Simulation summary

Compound & Symmetry & System & Theory & V/N [Å³ per atom] \\
\hline
Ca0.25Sr0.75Rh2Ge2 & I4/mmm, no. 139 & random alloy & r2SCAN & 18.8 \\